Calculations on Cu(Si) in 4H-carborundum [P6₃mc] (Wyckoff 2b site, 4-fold coordinated by C, mean neighbour distance 1.89 Å) with HSE06 (remark: this method missed its lab check on levels) yield an emission FWHM at 300 K for electron capture in charge state 0 of 0.36 eV.